DFT results

With DFT (PBEsol), we obtain for the neutral magnesium vacancy (V_{Mg}) in tetragonal MgPd₂Cu [P4/mmm, tetragonal] (32-atom supercell) a density of states within about 0.4 eV of the Fermi energy of 0.330 states/eV per atom.
With HSE12s, we obtain for monoclinic LaGa₃ [C2/m, monoclinic] a density of states within about 0.4 eV of the Fermi energy of 0.210 states/eV per atom.
Calculations on a silicon-for-aluminum substitution (Si_{Al}) (site 1 of 3) in tetragonal CuAl₅ [P4/mmm, tetragonal] (site fraction 1/20) with DFT (PBEsol) yield a density of states within about 0.4 eV of the Fermi energy of 0.359 states/eV per atom.
With r²SCAN+rVV10, we obtain for the neutral antimony vacancy (V_{Sb}) (site 1 of 3) in tetragonal MgLa₂Ni₃Sb₄ [P-4m2, tetragonal] (30-atom supercell) a density of states within about 0.4 eV of the Fermi energy of 0.389 states/eV per atom.
Calculations on tetragonal Mg₃Ag₁₂Al [P4/mmm, tetragonal] with BLYP yield a density of states within about 0.4 eV of the Fermi energy of 0.292 states/eV per atom.
Calculations on a neutral Co vacancy (4-fold site) in Co5NiSe8 [I-4m2] (28-atom cell) with DFT (PBEsol) yield a density of states within about 0.4 eV of the Fermi energy of 0.596 states/eV per atom.
With DFT (r2SCAN), we obtain for Mg7Y3Ru [P63/mmc] a density of states within about 0.4 eV of the Fermi energy of 0.600 states/eV per atom.
With r²SCAN+SOC, we obtain for monoclinic LaYSn₂ [Pm, monoclinic] a density of states within about 0.4 eV of the Fermi energy of 0.624 states/eV per atom and a formation energy referenced to the Cmcm phases of LaSn and YSn of 26.06 meV atom⁻¹.
Calculations on tetragonal Ti₂Ir₆B [P4/mmm, tetragonal] with optB88-vdW yield a density of states within about 0.4 eV of the Fermi energy of 0.391 states/eV per atom.
With DFT (r2SCAN), we obtain for a zirconium-for-yttrium substitution (Zr_{Y}) (next to 1 Sc, 8 Y and 4 Zn) in tetragonal Y₂ScZn [P4mm, tetragonal] (site fraction 1/16) a density of states within about 0.4 eV of the Fermi energy of 1.170 states/eV per atom.
Calculations on tetragonal La₂ScPd₄Sb₃ [P-4m2, tetragonal] with DFT (r2SCAN) yield a density of states within about 0.4 eV of the Fermi energy of 0.489 states/eV per atom.
With DFT (r2SCAN), we obtain for the neutral titanium vacancy (V_{Ti}) (next to 7 Co and 7 Ti) in rhombohedral Ti₄Co₃ [R-3, rhombohedral] (28-atom supercell) a density of states within about 0.4 eV of the Fermi energy of 0.742 states/eV per atom, a spin polarization ratio near the Fermi energy of 40.72 %, a net magnetic moment of the simulation cell (spin only) of 10.42 μB and a largest atomic spin magnetic moment of 1.374 μB.
With DFT (PBEsol), we obtain for a neutral antimony antisite on the arsenic site (Sb_{As}) in monoclinic In₇As₂Sb₅ [C2/m, monoclinic] (42-atom supercell) a density of states within about 0.4 eV of the Fermi energy of 0.544 states/eV per atom.
Calculations on a rhenium-for-molybdenum substitution (Re_{Mo}) in trigonal VMoC [P3m1, trigonal] (doped with 11.1% rhenium) with DFT (PBEsol) yield a density of states within about 0.4 eV of the Fermi energy of 0.495 states/eV per atom.
With HISS, we obtain for TaW3S5Te3 [Pm] a density of states within about 0.4 eV of the Fermi energy of 0.304 states/eV per atom.
Calculations on hexagonal Ti₃₅Sn [P6/mmm, hexagonal] with DFT (PBEsol) yield a density of states within about 0.4 eV of the Fermi energy of 1.135 states/eV per atom.
Calculations on TaNbMoMn [P4mm] with DFT (PBEsol) yield a density of states within about 0.4 eV of the Fermi energy of 0.669 states/eV per atom.
Calculations on a gallium-for-aluminum substitution (Ga_{Al}) in tetragonal Ti₃Co₄Al [P4/mmm, tetragonal] (site fraction 1/4) with DFT (PBEsol) yield a density of states within about 0.4 eV of the Fermi energy of 0.872 states/eV per atom, a spin polarization ratio near the Fermi energy of 19.21 %, a net magnetic moment of the simulation cell (spin only) of 9.954 μB and a largest atomic spin magnetic moment of 0.706 μB.
Calculations on SnSi5C2Ge4 [P3m1] with r²SCAN-L yield a density of states within about 0.4 eV of the Fermi energy of 0.071 states/eV per atom.
With DFT (r2SCAN), we obtain for La2RhAs2 [P63/mmc] a density of states within about 0.4 eV of the Fermi energy of 0.579 states/eV per atom.
Calculations on cubic YCu₃O₄ [Pm-3n, cubic] with v2-sregTM yield a density of states within about 0.4 eV of the Fermi energy of 0.396 states/eV per atom.
With DFT (r2SCAN), we obtain for a neutral nitrogen self-interstitial (Nᵢ) in tetragonal SrCa₂ZnN [P4/mmm, tetragonal] (30-atom supercell) a density of states within about 0.4 eV of the Fermi energy of 0.589 states/eV per atom.
With hybrid DFT (HSE06), we obtain for tetragonal MgLa₄Cu [P4/mmm, tetragonal] a density of states within about 0.4 eV of the Fermi energy of 0.997 states/eV per atom.
Calculations on trigonal La₇YCo₃ [P3, trigonal] with DFT (r2SCAN) (remark: doubtful: this method may have relaxed the cell to another structure than the given one) yield a density of states within about 0.4 eV of the Fermi energy of 1.020 states/eV per atom.